Relaxed structures from a DFT study of Se on C's site in B4C (Cm)

They can include metastable forms and reference structures, such as a clean host or a free molecule. Learned potentials proposed many of the starting structures, and made any amorphous part.

A periodic cell (B252C62Se, charge +1, atomic moments summing to 0.6 μB), relaxed in r2SCAN with forces of up to 0.11 eV/Å left:
315
Lattice="1.4589 0 13.2618 -10.6971 -8.391 -4.4211 10.6971 -8.391 4.4211" pbc="T T T"
B -8.255 -9.298 -3.164
B -8.255 -7.483 -3.163
B -5.373 -9.763 -2.156
B -5.373 -7.018 -2.156
B -8.786 -8.391 -1.74
B -4.502 -11.185 -1.631
B -4.502 -5.597 -1.631
B -6.301 -11.183 -1.527
B -6.301 -5.6 -1.527
C -5.254 -8.391 -1.326
B -2.214 -11.182 -0.849
B -6.592 -8.391 -0.835
B -2.214 -5.6 -0.849
C -7.949 -8.392 -0.36
C -3.553 -11.188 -0.343
C -3.553 -5.594 -0.342
C -2.636 -13.982 -0.025
B -0.002 -11.184 0
B -4.378 -8.391 -0.007
C -2.645 -8.391 -0.029
B -0.002 -5.598 0
C -2.635 -2.799 -0.024
B 0.931 -15.332 0.429
B 0.931 -1.45 0.431
B 0.873 -12.62 0.518
B -3.5 -12.546 0.521
B -7.904 -9.756 0.518
B -3.505 -9.827 0.519
B 0.869 -9.751 0.527
B -7.903 -7.027 0.518
B -3.506 -6.955 0.519
B 0.87 -7.031 0.527
B -3.5 -4.236 0.522
B 0.873 -4.162 0.519
B -0.523 -15.844 1.308
B -1.976 -14.88 1.33
B -1.99 -13.079 1.343
B 2.381 -12.091 1.344
B -6.379 -10.286 1.333
B 2.377 -10.288 1.349
B -1.997 -9.291 1.34
B -1.997 -7.49 1.34
B -6.378 -6.496 1.332
B 2.378 -6.493 1.348
B 2.38 -4.691 1.344
B -1.989 -3.702 1.344
B -1.976 -1.9 1.332
B -0.523 -0.935 1.31
B -0.572 -12.095 1.429
B -0.575 -10.279 1.432
B -4.952 -9.3 1.423
B -4.952 -7.483 1.424
B -0.574 -6.504 1.432
B -0.572 -4.688 1.43
B 1.03 -15.326 2.156
B 1.031 -1.454 2.156
B -3.429 -12.558 2.27
B 0.936 -12.611 2.271
B 5.321 -12.565 2.275
B -7.809 -9.772 2.272
B -3.434 -9.813 2.266
B 0.942 -9.765 2.274
B 5.316 -9.814 2.287
B -7.808 -7.011 2.271
B -3.434 -6.969 2.267
B 0.943 -7.016 2.274
B 5.316 -6.968 2.286
B -3.428 -4.223 2.27
B 0.937 -4.17 2.272
B 5.321 -4.216 2.274
B -2.552 -13.977 2.786
B 1.818 -11.19 2.791
B -2.559 -8.391 2.785
B 6.197 -8.391 2.8
B 1.818 -5.592 2.791
B -2.551 -2.804 2.788
B 0.021 -11.188 2.904
B -4.354 -8.392 2.892
B 4.397 -8.392 2.918
B 0.022 -5.595 2.905
C 1.055 -14.012 3.077
C -3.296 -11.185 3.095
C 5.454 -11.193 3.104
C -7.689 -8.391 3.09
C 1.076 -8.391 3.101
C -3.296 -5.597 3.095
C 5.454 -5.589 3.103
C 1.057 -2.769 3.076
B 8.492 -8.391 3.549
B -0.286 -13.991 3.581
B -4.639 -11.189 3.569
B 4.109 -11.184 3.574
B -9.02 -8.39 3.6
B -0.268 -8.391 3.571
B -4.639 -5.593 3.569
B 4.109 -5.598 3.573
B -0.283 -2.791 3.58
C -1.631 -13.954 4.101
C -5.978 -11.195 4.072
C 2.77 -11.184 4.076
C -1.608 -8.392 4.073
C 7.16 -8.391 4.081
C -5.978 -5.588 4.071
C 2.77 -5.599 4.076
C -1.627 -2.831 4.102
B 1.931 -13.978 4.413
C 3.665 -13.986 4.385
B -2.435 -11.175 4.42
C -0.697 -11.178 4.397
B 6.327 -11.188 4.42
B -6.805 -8.391 4.404
C -5.072 -8.391 4.377
B 1.947 -8.392 4.421
C 3.68 -8.391 4.403
B -2.435 -5.609 4.42
C -0.697 -5.604 4.398
B 6.327 -5.594 4.419
B 1.931 -2.805 4.413
C 3.665 -2.797 4.386
B -1.555 -12.589 4.949
B 2.821 -12.541 4.936
B -5.927 -9.829 4.925
B 2.82 -9.827 4.945
B -1.557 -9.744 4.943
B 7.204 -9.75 4.946
B -5.927 -6.954 4.925
B -1.557 -7.039 4.943
B 2.82 -6.956 4.946
B 7.204 -7.032 4.944
B -1.555 -4.195 4.949
B 2.822 -4.242 4.936
B -4.419 -9.289 5.745
B -4.419 -7.493 5.745
B 4.328 -13.082 5.757
B 1.382 -13.048 5.85
B -0.047 -12.075 5.769
B 5.756 -12.098 5.848
B -3 -10.271 5.849
B -0.048 -10.279 5.765
B -7.37 -9.304 5.832
B 4.331 -9.291 5.768
B -7.371 -7.478 5.832
B 4.33 -7.491 5.768
B -3 -6.513 5.849
B -0.048 -6.504 5.765
B -0.047 -4.708 5.771
B 5.755 -4.684 5.848
B 4.329 -3.7 5.757
B -0.082 -15.682 5.949
B 1.38 -14.836 5.893
B -3.004 -12.086 5.857
B 5.758 -10.278 5.853
B 1.376 -9.299 5.853
B 1.376 -7.484 5.853
B 5.758 -6.504 5.852
B -3.005 -4.697 5.857
B 1.383 -3.737 5.85
B 1.379 -1.952 5.896
B -0.085 -1.112 5.96
B -1.487 -12.595 6.698
B 2.901 -12.55 6.689
B -5.848 -9.814 6.67
B -1.485 -9.759 6.692
B 2.892 -9.812 6.694
B 7.279 -9.766 6.697
B -5.848 -6.968 6.67
B -1.484 -7.024 6.692
B 2.891 -6.971 6.694
B 7.28 -7.015 6.695
B -1.487 -4.188 6.699
B 2.902 -4.233 6.689
B 10.89 -8.388 6.976
B 3.772 -13.98 7.205
B -0.609 -11.178 7.212
B -4.975 -8.391 7.189
B 3.761 -8.391 7.213
B -0.609 -5.606 7.213
B 3.772 -2.803 7.205
B 1.983 -13.963 7.331
B -2.405 -11.18 7.323
B 6.348 -11.188 7.324
B -6.762 -8.391 7.278
B 1.967 -8.392 7.325
B -2.404 -5.604 7.323
B 6.348 -5.595 7.323
B 1.984 -2.822 7.333
C -5.708 -11.181 7.505
C 3.023 -11.184 7.519
C -1.349 -8.391 7.52
C 7.376 -8.389 7.53
C -5.707 -5.601 7.504
C 3.024 -5.599 7.519
C -1.381 -13.948 7.558
C -1.382 -2.836 7.561
B 1.679 -11.179 7.996
B -2.693 -8.391 7.986
B 6.021 -8.392 7.981
B 1.68 -5.603 7.997
C 0.34 -11.181 8.5
C -4.033 -8.391 8.486
C 4.698 -8.392 8.512
C 0.34 -5.601 8.501
C -7.465 -8.39 8.742
Se 10.212 -8.405 8.724
C 1.246 -13.971 8.813
B -4.843 -11.191 8.826
C -3.117 -11.188 8.814
B 3.889 -11.187 8.84
C 5.623 -11.186 8.82
B -9.202 -8.39 8.753
B -0.484 -8.391 8.841
C 1.248 -8.391 8.818
B -4.843 -5.591 8.827
C -3.117 -5.593 8.814
B 3.889 -5.597 8.84
C 5.623 -5.597 8.82
C 1.247 -2.811 8.814
B -0.487 -13.971 8.853
B 8.145 -8.384 8.903
B -0.487 -2.812 8.855
B 0.387 -15.41 9.367
B -3.988 -12.625 9.369
B 4.763 -12.623 9.362
B 0.384 -12.537 9.366
B -3.972 -9.752 9.353
B 0.388 -9.824 9.366
B 4.749 -9.752 9.373
B -3.972 -7.03 9.353
B 0.388 -6.958 9.367
B 4.75 -7.031 9.373
B -3.988 -4.157 9.369
B 0.385 -4.246 9.367
B 4.762 -4.16 9.362
B 0.387 -1.373 9.368
B 8.959 -10.013 9.518
B 8.947 -6.775 9.512
B 1.9 -14.876 10.175
B 1.892 -13.077 10.176
B -2.477 -12.086 10.187
B 6.269 -12.092 10.19
B -5.406 -10.284 10.244
B -2.474 -10.286 10.184
B 6.238 -10.296 10.204
B 1.893 -9.291 10.188
B 1.893 -7.491 10.188
B -5.405 -6.497 10.244
B -2.474 -6.495 10.185
B 6.237 -6.488 10.206
B -2.478 -4.695 10.187
B 6.268 -4.691 10.19
B 1.893 -3.705 10.177
B 1.899 -1.906 10.175
B -1.059 -14.886 10.276
B -1.055 -13.069 10.282
B 3.315 -12.099 10.269
B 3.308 -10.284 10.276
B -1.055 -9.3 10.273
B 7.639 -9.326 10.332
B -1.055 -7.483 10.274
B 7.637 -7.459 10.344
B 3.309 -6.5 10.276
B 3.315 -4.684 10.269
B -1.055 -3.714 10.283
B -1.059 -1.897 10.277
B 0.461 -15.397 11.101
B 0.461 -12.554 11.114
B 4.832 -12.613 11.11
B 0.458 -9.811 11.115
B 4.815 -9.767 11.124
B 0.458 -6.971 11.115
B 4.815 -7.015 11.124
B 0.461 -4.228 11.115
B 4.832 -4.169 11.11
B 0.46 -1.385 11.101
B 9.133 -9.834 11.205
B 9.136 -6.945 11.195
B 1.337 -13.974 11.616
B 5.694 -11.191 11.641
B 1.332 -8.391 11.634
B 5.694 -5.591 11.642
B 1.338 -2.808 11.617
B -0.457 -13.98 11.745
B 3.902 -11.192 11.747
B -0.464 -8.392 11.744
B 10.094 -8.394 11.667
B 3.902 -5.591 11.748
B -0.457 -2.803 11.746
B 8.249 -8.391 11.801
C 0.589 -11.184 11.941
C 0.589 -5.598 11.942
C 4.956 -8.391 11.951
B 3.643 -13.955 12.375
B 3.613 -8.391 12.425
B 3.643 -2.826 12.377
B 7.976 -11.21 12.466
B 7.977 -5.571 12.463
C 2.305 -13.954 12.88
C 6.632 -11.182 12.936
C 2.275 -8.391 12.927
C 6.633 -5.6 12.935
C 2.305 -2.827 12.882
C 11.036 -8.392 12.951
C 3.188 -11.187 13.24
C 3.188 -5.594 13.24
B 5.821 -8.391 13.277
C 7.548 -8.391 13.264
B 6.692 -9.827 13.804
B 6.692 -6.955 13.804
B 8.209 -9.295 14.616
B 8.209 -7.488 14.616
B 5.265 -13.079 14.687
B 5.255 -9.3 14.71
B 5.255 -7.483 14.711
B 5.266 -3.704 14.687
C 11.289 -8.391 16.317

A periodic cell (B96C23Se), relaxed in r2SCAN with forces of up to 0.26 eV/Å left:
120
Lattice="-4.8622 0 8.8409 -8.7521 -5.594 -0.0004 8.7521 -5.594 0.0004" pbc="T T T"
B 0.892 -9.74 0.475
B 0.855 -7.024 0.515
B 5.252 -6.956 0.517
B -3.488 -6.944 0.519
B -3.49 -4.245 0.526
B 0.846 -4.175 0.521
B 5.25 -4.234 0.519
B 0.896 -1.442 0.483
B -1.998 -9.287 1.342
B -2.002 -7.489 1.336
B -6.338 -6.496 1.292
B 2.369 -6.498 1.343
B -6.337 -4.687 1.287
B 2.369 -4.701 1.342
B -1.995 -1.903 1.343
B -0.555 -10.259 1.365
B -4.935 -7.484 1.404
B 3.799 -7.485 1.411
B -0.591 -6.506 1.43
B -0.591 -4.693 1.431
B -4.932 -3.697 1.407
B -1.997 -3.703 1.355
B 3.797 -3.702 1.423
B -0.557 -0.927 1.368
B 0.996 -9.741 2.2
B 0.999 -1.446 2.21
B -3.445 -6.965 2.263
B 0.927 -7.023 2.274
B 5.305 -6.971 2.26
B -3.44 -4.214 2.273
B 0.929 -4.178 2.27
B 5.308 -4.212 2.256
B -8.599 -5.598 2.649
B -6.863 -5.59 2.717
B -2.579 -8.374 2.772
B 1.81 -5.6 2.795
B -2.567 -2.792 2.79
B -4.374 -8.392 2.887
B 0.012 -5.597 2.901
B -4.368 -2.793 2.89
C 5.379 -5.589 3.036
C 1.033 -8.42 3.109
C -3.312 -5.591 3.098
C 1.05 -2.785 3.091
B -0.322 -8.353 3.583
B -4.649 -5.6 3.586
B 4.084 -5.613 3.623
B -0.295 -2.804 3.573
C -1.671 -8.345 4.082
C -5.998 -5.594 4.075
C 2.733 -5.602 4.101
C -1.628 -2.794 4.097
C -5.103 -8.392 4.384
B -2.44 -5.584 4.417
C -0.704 -5.593 4.395
Se -9.239 -5.436 4.447
B -6.834 -2.809 4.437
C -5.096 -2.793 4.383
B 1.915 -2.806 4.427
B 6.02 -5.58 4.461
B -5.958 -6.962 4.947
B -1.575 -7.003 4.944
B -1.555 -4.167 4.948
B 2.795 -4.243 4.946
B -1.817 -9.656 4.961
B 2.79 -6.961 4.951
B -5.909 -4.227 4.954
B -1.682 -1.478 4.987
B -4.466 -9.279 5.768
B -4.441 -7.488 5.752
B -0.061 -6.505 5.773
B -2.995 -4.679 5.849
B -0.053 -4.709 5.768
B -4.393 -3.68 5.757
B -4.448 -1.903 5.759
B -3.108 -10.3 5.872
B -7.365 -7.558 5.915
B 1.369 -7.49 5.871
B -3.015 -6.494 5.853
B 1.375 -3.735 5.866
B -3.096 -0.893 5.857
B -7.28 -3.681 5.952
B -8.757 -6.637 6.052
B -8.364 -4.893 6.287
B -5.852 -6.955 6.697
B -1.496 -7.018 6.693
B 2.889 -6.969 6.696
B -10.161 -4.169 6.654
B -5.756 -4.218 6.703
B -1.487 -4.183 6.695
B 2.883 -4.222 6.695
B -1.529 -1.448 6.728
B -4.988 -8.381 7.207
B -0.62 -5.601 7.216
B -4.949 -2.791 7.206
B -6.763 -8.406 7.346
B -11.222 -5.588 7.317
B -2.423 -5.6 7.328
B -9.503 -5.634 7.368
B -6.724 -2.783 7.356
C -1.338 -8.398 7.504
C -5.779 -5.583 7.502
C 3.022 -5.595 7.502
C -1.359 -2.829 7.532
B -7.276 -5.496 7.568
B -2.68 -8.395 7.975
B 1.677 -5.594 7.978
B -2.69 -2.834 8.014
C -4.022 -8.376 8.477
C -8.439 -5.597 8.55
C 0.342 -5.595 8.495
C -4.027 -2.809 8.5
B -9.226 -8.395 8.838
C -7.499 -8.386 8.818
C -11.89 -5.591 8.784
B -4.94 -5.604 8.828
C -3.163 -5.597 8.813
B 3.895 -5.594 8.805
B -9.223 -2.799 8.828
C -7.484 -2.803 8.824

A periodic cell (B96C23Se, charge -1, atomic moments summing to 0.6 μB), relaxed in r2SCAN with forces of up to 0.27 eV/Å left:
120
Lattice="-4.8622 0 8.8409 -8.7521 -5.594 -0.0004 8.7521 -5.594 0.0004" pbc="T T T"
B 0.904 -9.745 0.484
B 0.858 -7.016 0.522
B 5.255 -6.956 0.521
B -3.499 -6.927 0.537
B 0.854 -4.176 0.52
B 5.264 -4.226 0.516
B 0.902 -1.446 0.489
B -3.489 -4.227 0.551
B -1.988 -9.284 1.344
B -1.998 -7.484 1.343
B -6.333 -6.5 1.301
B -6.331 -4.691 1.3
B 2.376 -4.696 1.349
B -1.992 -1.901 1.348
B -0.546 -10.259 1.366
B -4.931 -7.492 1.414
B 3.8 -7.481 1.418
B -0.586 -6.501 1.438
B 2.375 -6.49 1.352
B -0.586 -4.687 1.435
B -4.932 -3.689 1.423
B -1.995 -3.699 1.362
B 3.808 -3.701 1.418
B -0.549 -0.923 1.376
B 1.002 -9.743 2.212
B 0.999 -1.441 2.216
B -3.44 -6.972 2.276
B 0.936 -7.014 2.28
B 5.307 -6.969 2.258
B -3.439 -4.205 2.288
B 0.934 -4.173 2.277
B 5.315 -4.214 2.251
B -8.603 -5.584 2.663
B -6.864 -5.594 2.727
B -2.563 -8.383 2.776
B 1.829 -5.593 2.808
B -2.562 -2.792 2.792
B -4.357 -8.406 2.891
B 0.024 -5.593 2.906
B -4.364 -2.784 2.9
C 5.363 -5.59 3.003
C 1.042 -8.412 3.11
C -3.308 -5.592 3.107
C 1.049 -2.78 3.108
B -0.31 -8.388 3.591
B -4.645 -5.596 3.596
B -0.295 -2.789 3.607
B 4.149 -5.603 3.749
C -1.653 -8.365 4.093
C -5.993 -5.598 4.084
C 2.748 -5.607 4.116
C -1.639 -2.8 4.103
C -5.08 -8.409 4.386
B -2.428 -5.59 4.423
C -0.693 -5.592 4.399
B -6.83 -2.807 4.443
C -5.095 -2.796 4.395
B 1.941 -2.808 4.432
Se -9.266 -5.554 4.453
B 5.933 -5.6 4.464
B -1.813 -9.704 4.934
B -1.557 -7.012 4.948
B -5.924 -6.973 4.958
B 2.787 -6.96 4.963
B -5.921 -4.232 4.962
B -1.555 -4.166 4.952
B 2.803 -4.25 4.957
B -1.75 -1.459 4.965
B -4.444 -9.284 5.769
B -4.399 -7.504 5.755
B -0.05 -6.498 5.778
B -0.046 -4.699 5.776
B -4.411 -3.705 5.773
B -4.454 -1.922 5.775
B -3.107 -10.298 5.861
B -7.281 -7.559 5.938
B 1.375 -7.486 5.88
B -2.992 -6.502 5.855
B -2.992 -4.687 5.857
B 1.39 -3.722 5.877
B -3.114 -0.896 5.857
B -7.302 -3.667 5.95
B -8.496 -4.781 6.18
B -8.411 -6.492 6.411
B -1.439 -9.765 6.659
B -10.161 -7.027 6.675
B -5.77 -6.978 6.702
B -1.482 -7.015 6.697
B -5.799 -4.242 6.717
B -1.48 -4.178 6.701
B 2.906 -4.23 6.705
B -5.861 -1.388 6.708
B -4.944 -8.398 7.211
B -0.613 -5.596 7.221
B -4.96 -2.812 7.218
B -11.219 -5.611 7.311
B -2.415 -5.597 7.332
B -6.71 -8.422 7.356
B -9.513 -5.587 7.41
B -6.733 -2.795 7.365
C -1.334 -8.391 7.508
C -5.823 -5.617 7.501
C 3.036 -5.606 7.509
C -1.337 -2.811 7.518
B -7.367 -5.685 7.552
B -2.668 -8.394 7.987
B 1.69 -5.593 7.981
B -2.674 -2.791 7.987
C -4.003 -8.379 8.496
C 0.354 -5.592 8.497
C -4.01 -2.81 8.497
C -8.472 -5.562 8.608
B -9.216 -8.387 8.835
C -7.48 -8.375 8.82
C -11.88 -5.595 8.788
B -4.967 -5.6 8.827
C -3.166 -5.594 8.814
B -9.223 -2.796 8.838
C -7.486 -2.806 8.832
B -4.845 -0.003 8.811

A periodic cell (B96C23Se), relaxed in r2SCAN with forces of up to 0.24 eV/Å left:
120
Lattice="-4.8622 0 8.8409 -8.7521 -5.594 -0.0004 8.7521 -5.594 0.0004" pbc="T T T"
B -0.004 -5.594 0.008
B -4.339 -2.785 0.015
B 4.4 -2.815 0.01
B 0.927 -9.718 0.44
B 0.927 -1.432 0.44
B -3.482 -6.961 0.529
B 0.873 -7.025 0.525
B 5.278 -6.947 0.545
B -3.477 -4.225 0.537
B 0.863 -4.155 0.539
B 5.264 -4.246 0.535
B -0.521 -10.229 1.311
B -1.978 -9.289 1.341
B -6.306 -6.488 1.259
B -6.305 -4.665 1.262
B -0.5 -0.899 1.32
B -4.915 -7.487 1.408
B -1.983 -7.494 1.356
B 3.82 -7.472 1.438
B -0.568 -6.5 1.44
B 2.38 -6.491 1.355
B -0.57 -4.688 1.442
B 2.371 -4.685 1.359
B -4.911 -3.687 1.418
B -1.976 -3.699 1.366
B 3.815 -3.709 1.441
B -1.956 -1.893 1.365
B 1.054 -1.438 2.147
B 1.044 -9.7 2.164
B -3.428 -6.974 2.276
B 0.936 -7.01 2.28
B 5.332 -6.972 2.291
B -3.423 -4.223 2.281
B 5.332 -4.225 2.286
B 0.919 -4.146 2.295
B -8.524 -5.512 2.549
B -6.831 -5.574 2.681
B -2.554 -8.393 2.803
B 1.804 -5.583 2.794
B -2.549 -2.813 2.819
B -4.358 -8.391 2.899
B 0.012 -5.587 2.914
B -4.353 -2.798 2.905
C 1.058 -8.399 3.088
C -3.31 -5.603 3.105
C 5.42 -5.6 3.119
C 0.979 -2.755 3.071
B -0.28 -8.43 3.61
B -4.647 -5.599 3.593
B 4.068 -5.596 3.568
B -0.379 -2.417 3.631
C -1.626 -8.383 4.099
Se -9.312 -6.08 4.146
C -6.002 -5.592 4.062
C 2.742 -5.594 4.09
C -1.701 -2.9 4.173
C -5.111 -8.383 4.377
B 1.928 -8.397 4.419
B -2.452 -5.628 4.439
C -0.71 -5.607 4.409
C -5.092 -2.799 4.395
B 1.875 -2.785 4.399
B -2.516 -0.053 4.47
B -5.971 -6.959 4.938
B 2.792 -6.958 4.946
B -5.962 -4.239 4.943
B 2.789 -4.221 4.926
B -1.565 -7.035 4.958
B -1.581 -4.229 4.959
B -1.579 -9.669 5.051
B -1.984 -1.736 5.142
B -4.451 -9.283 5.742
B -4.448 -7.495 5.749
B -0.063 -6.505 5.777
B -0.063 -4.712 5.776
B -4.445 -3.716 5.767
B -4.479 -1.908 5.789
B -3.001 -10.219 5.855
B -7.376 -7.52 5.916
B 1.356 -7.487 5.856
B -3.016 -6.525 5.872
B -3.019 -4.719 5.873
B -8.854 -4.568 5.87
B -7.39 -3.691 5.885
B 1.356 -3.716 5.853
B -8.782 -6.576 5.989
B -3.102 -0.889 5.971
B -5.862 -6.974 6.694
B -1.491 -7.025 6.709
B 2.857 -6.977 6.693
B -5.876 -4.229 6.696
B -1.495 -4.197 6.711
B 2.883 -4.222 6.669
B -1.547 -9.745 6.765
B -1.549 -1.446 6.764
B -4.988 -8.391 7.193
B -9.355 -5.563 7.235
B -0.616 -5.607 7.228
B -5.005 -2.809 7.209
B -6.765 -8.415 7.336
B -11.172 -5.578 7.342
B -2.417 -5.61 7.344
B -6.783 -2.798 7.339
C -5.735 -5.602 7.522
C 3.023 -5.593 7.479
C -1.328 -8.369 7.564
C -1.358 -2.835 7.563
B -2.677 -8.357 7.991
B -7.073 -5.595 8.008
B 1.686 -5.591 7.976
B -2.698 -2.847 8.021
C -4.024 -8.353 8.456
C -8.406 -5.589 8.526
C 0.355 -5.599 8.507
C -4.046 -2.815 8.476
B -4.825 -11.175 8.76
C -7.491 -8.398 8.823
C -11.851 -5.564 8.769
C -3.134 -5.594 8.83
C -7.483 -2.793 8.836

A periodic cell (B96C23Se, charge +2), relaxed in HSE06 with forces of up to 0.11 eV/Å left:
120
Lattice="-4.8622 0 8.8409 -8.7521 -5.594 -0.0004 8.7521 -5.594 0.0004" pbc="T T T"
B -4.355 -8.402 0.007
B 0.002 -5.597 0.003
B -4.355 -2.791 0.006
B 0.911 -9.741 0.456
B -3.491 -6.964 0.534
B 0.866 -7.028 0.529
B 5.259 -6.95 0.527
B -3.489 -4.227 0.533
B 0.865 -4.164 0.529
B 5.26 -4.242 0.527
B 0.912 -1.451 0.455
B -0.54 -10.256 1.326
B -1.986 -9.291 1.339
B -1.992 -7.493 1.348
B -6.325 -6.504 1.281
B -6.324 -4.691 1.279
B 2.378 -4.697 1.35
B -1.992 -3.702 1.349
B -1.986 -1.905 1.335
B -0.54 -0.934 1.327
B -4.924 -7.492 1.418
B 3.812 -7.481 1.433
B -0.574 -6.501 1.438
B 2.378 -6.497 1.352
B -0.574 -4.689 1.436
B -4.924 -3.698 1.42
B 3.812 -3.707 1.436
B 1.014 -9.734 2.183
B 1.015 -1.457 2.181
B -3.431 -6.968 2.277
B 0.936 -7.018 2.276
B 5.326 -6.976 2.274
B -3.43 -4.223 2.275
B 0.937 -4.173 2.277
B 5.326 -4.215 2.273
B -8.567 -5.596 2.569
B -6.85 -5.595 2.704
B -2.558 -8.384 2.789
B 1.806 -5.595 2.797
B -2.558 -2.806 2.788
B -4.355 -8.39 2.904
B 0.015 -5.596 2.915
B -4.355 -2.802 2.904
C 1.065 -8.418 3.086
C -3.304 -5.596 3.101
C 5.412 -5.596 3.09
C 1.065 -2.773 3.087
B 4.049 -5.596 3.522
B -0.282 -8.324 3.556
B -4.646 -5.596 3.586
B -0.283 -2.867 3.555
C -1.622 -8.351 4.092
C -6.003 -5.595 4.067
C 2.742 -5.595 4.091
C -1.623 -2.84 4.092
Se -9.332 -5.595 4.302
C -5.09 -8.388 4.393
B 1.933 -8.397 4.419
B -2.445 -5.597 4.427
C -0.708 -5.595 4.409
C -5.09 -2.802 4.392
B 1.933 -2.797 4.419
B 6.125 -5.597 4.466
B -5.947 -6.955 4.942
B 2.805 -6.96 4.939
B -5.945 -4.237 4.941
B 2.807 -4.231 4.939
B -1.697 -9.599 5.031
B -1.563 -7 4.958
B -1.565 -4.191 4.958
B -1.693 -1.59 5.027
B -4.457 -9.279 5.768
B -4.437 -7.488 5.759
B -0.055 -6.493 5.776
B -0.054 -4.701 5.774
B -4.437 -3.708 5.76
B -4.457 -1.916 5.766
B -3.052 -10.273 5.895
B -7.352 -7.519 5.892
B 1.371 -7.476 5.854
B -3.01 -6.5 5.864
B -3.01 -4.69 5.862
B -7.352 -3.67 5.893
B 1.371 -3.714 5.856
B -3.052 -0.917 5.896
B -8.773 -6.61 5.964
B -8.772 -4.583 5.963
B -1.52 -9.744 6.747
B -5.859 -6.967 6.699
B -1.487 -7.01 6.703
B 2.883 -6.971 6.685
B -5.859 -4.224 6.698
B -1.488 -4.181 6.703
B 2.883 -4.22 6.685
B -1.52 -1.446 6.745
B -4.991 -8.385 7.206
B -0.61 -5.595 7.224
B -4.991 -2.805 7.205
B -6.77 -8.404 7.34
B -11.166 -5.596 7.339
B -9.375 -5.594 7.272
B -2.412 -5.596 7.34
B -6.77 -2.787 7.34
C -1.35 -8.375 7.543
C -5.732 -5.596 7.524
C 3.028 -5.596 7.484
C -1.35 -2.816 7.542
B -2.694 -8.327 8.013
B -7.064 -5.595 8.032
B 1.684 -5.595 7.975
B -2.694 -2.862 8.01
C -4.04 -8.369 8.48
C -8.412 -5.594 8.531
C 0.35 -5.595 8.504
C -4.04 -2.822 8.479
C -7.498 -8.397 8.824
C -11.866 -5.595 8.782
C -3.136 -5.595 8.83
B 3.917 -5.597 8.772
C -7.497 -2.793 8.824

A periodic cell (B96C23Se, charge +1, net moment 1 μB), relaxed in HSE06 with forces of up to 0.19 eV/Å left:
120
Lattice="-4.8622 0 8.8409 -8.7521 -5.594 -0.0004 8.7521 -5.594 0.0004" pbc="T T T"
B -4.351 -8.405 0.012
B -0.003 -5.595 0
B -4.351 -2.787 0.012
B 0.918 -9.741 0.45
B -3.488 -6.962 0.532
B 0.867 -7.027 0.523
B 5.264 -6.947 0.532
B -3.488 -4.228 0.532
B 0.867 -4.162 0.524
B 5.264 -4.243 0.532
B 0.915 -1.448 0.453
B -0.529 -10.251 1.326
B -1.981 -9.291 1.34
B -1.989 -7.494 1.349
B -6.325 -6.508 1.272
B 2.376 -6.497 1.347
B -6.321 -4.688 1.271
B 2.379 -4.697 1.346
B -1.979 -1.903 1.337
B -0.531 -0.931 1.331
B -4.92 -7.492 1.416
B 3.818 -7.474 1.436
B -0.573 -6.499 1.435
B -0.571 -4.687 1.434
B -4.922 -3.694 1.419
B -1.99 -3.7 1.351
B 3.817 -3.711 1.439
B 1.021 -9.732 2.17
B 1.019 -1.454 2.171
B -3.43 -6.97 2.276
B 0.935 -7.018 2.272
B 5.334 -6.967 2.282
B -3.429 -4.219 2.276
B 0.937 -4.172 2.274
B 5.333 -4.222 2.28
B -8.563 -5.59 2.572
B -6.848 -5.596 2.69
B -2.555 -8.387 2.792
B 1.812 -5.595 2.792
B -2.554 -2.803 2.794
B -4.353 -8.391 2.904
B 0.019 -5.595 2.909
B -4.353 -2.797 2.903
C 1.058 -8.415 3.08
C -3.311 -5.595 3.102
C 5.441 -5.593 3.111
C 1.059 -2.773 3.081
B -0.286 -8.396 3.579
B -4.653 -5.595 3.59
B 4.083 -5.599 3.55
B -0.284 -2.796 3.585
C -1.631 -8.359 4.099
C -6.012 -5.596 4.065
C 2.756 -5.596 4.082
C -1.631 -2.835 4.101
Se -9.251 -5.611 4.297
C -5.094 -8.389 4.391
B 1.927 -8.391 4.417
B -2.445 -5.597 4.426
C -0.708 -5.597 4.403
C -5.095 -2.804 4.389
B 1.928 -2.802 4.416
B 6.213 -5.588 4.477
B -5.965 -6.957 4.943
B 2.806 -6.958 4.936
B -5.963 -4.236 4.943
B 2.807 -4.235 4.936
B -1.561 -7.004 4.953
B -1.564 -4.19 4.953
B -1.734 -9.575 5.081
B -1.724 -1.623 5.087
B -4.46 -9.284 5.769
B -4.446 -7.489 5.755
B -0.058 -6.493 5.771
B -0.057 -4.705 5.769
B -4.447 -3.71 5.756
B -4.456 -1.913 5.761
B -3.046 -10.25 5.909
B -7.372 -7.541 5.897
B 1.373 -7.464 5.853
B -8.833 -6.705 5.947
B -3.013 -6.501 5.862
B -3.012 -4.69 5.86
B -8.827 -4.506 5.93
B -7.374 -3.651 5.897
B 1.372 -3.726 5.855
B -3.047 -0.94 5.897
B -5.87 -6.97 6.696
B -1.488 -7.013 6.701
B 2.885 -6.968 6.681
B -5.871 -4.221 6.695
B -1.488 -4.179 6.702
B 2.883 -4.224 6.682
B -1.543 -9.744 6.756
B -1.55 -1.442 6.769
B -4.994 -8.387 7.202
B -9.343 -5.599 7.232
B -0.611 -5.596 7.221
B -4.993 -2.804 7.2
B -6.769 -8.412 7.339
B -11.175 -5.593 7.342
B -2.411 -5.595 7.335
B -6.769 -2.779 7.339
C -5.739 -5.595 7.519
C 3.032 -5.596 7.484
C -1.342 -8.369 7.554
C -1.348 -2.826 7.557
B -2.691 -8.34 8.001
B -7.075 -5.595 8.016
B 1.689 -5.597 7.973
B -2.694 -2.845 8.009
C -4.037 -8.367 8.471
C -8.413 -5.595 8.528
C 0.354 -5.594 8.501
C -4.042 -2.82 8.472
C -7.496 -8.399 8.824
C -11.864 -5.593 8.775
C -3.137 -5.595 8.823
B 3.918 -5.595 8.775
C -7.495 -2.793 8.825
